Computed values

With DFT-r2SCAN, we obtain for Ti2ThN4 (space group R-3m, #166) an E_f of -1.68 eV/atom.
Calculations on chalcopyrite CdSiAs2 with DFT-r2SCAN yield an E_f of -0.20 eV/atom. Measurements on it find a formation enthalpy of -74.5 kJ/mol.
With DFT-r2SCAN, we obtain for Cr2SbAsO6 (space group R3, #146) an E_f of -1.90 eV/atom.
With DFT-r2SCAN, we obtain for antiperovskite Mn3HgN (space group Pm-3m) an E_f of -0.33 eV/atom.
Calculations on ZnPt2Lu (space group Fm-3m, #225) with DFT-r2SCAN yield an E_f of -0.94 eV/atom.
Calculations on CaKP3O9 (space group P-6c2, #188) with r2SCAN0 yield an E_f of -2.69 eV/atom.
Calculations on La2Ba3As4 (space group Cmcm, #63) (spin-paired calculation) with r2SCAN+rVV10 yield an E_f of -1.45 eV/atom.
With rev-vdW-DF2, we obtain for ErSI (space group Pmmn, #59) an E_f of -1.85 eV/atom.
With r2SCAN+rVV10, we obtain for Tl6ThI10 (space group P-1) an E_f of -0.90 eV/atom.
With DFT-r2SCAN, we obtain for Ag3Cu2Os2Y12 (space group Immm, #71) an E_f of -0.17 eV/atom.
With DFT-HSE06, we obtain for NbI3 (space group P6_3/mcm, #193) an E_f of -0.66 eV/atom.
With rev-vdW-DF2, we obtain for InSI (space group P3m1) an E_f of -0.48 eV/atom.
With DFT-r2SCAN, we obtain for Ni4CoY (space group Pmc2_1, #26) an E_f of -0.21 eV/atom.
Calculations on VCrYO7 (space group P1, #1) with r2SCAN+U yield an E_f of -2.50 eV/atom.
With r2SCAN+rVV10, we obtain for Lu4Pt3Sb4 (space group P-43m) an E_f of -1.24 eV/atom.
Calculations on Ag3KSe2 (space group C2/m, #12) with DFT-r2SCAN yield an E_f of -0.51 eV/atom.
Calculations on AlPtLa (space group I4_1md, #109) with DFT-r2SCAN yield an E_f of -1.05 eV/atom.
With r2SCAN+rVV10, we obtain for BeRbCl3 (space group C2/m, #12) an E_f of -2.02 eV/atom.
Calculations on Rh3La2Ge5 (space group Ibam, #72) with DFT-r2SCAN yield an E_f of -0.89 eV/atom.
Calculations on PdV3C (space group Pm-3m, #221) with DFT-r2SCAN yield an E_f of -0.34 eV/atom.
Calculations on Zr2AlGe2 (space group Pmmn) with DFT-r2SCAN yield an E_f of -0.68 eV/atom.
With DFT-r2SCAN, we obtain for AuNa3O3 (space group P4_2/mnm, #136) an E_f of -1.21 eV/atom.
With DFT-PBE, we obtain for Rb3BiO4 (space group P2/c) an E_f of -1.20 eV/atom.
Calculations on TbTl4Te5 (space group R-3m, #166) with r2SCAN+rVV10 yield an E_f of -0.60 eV/atom.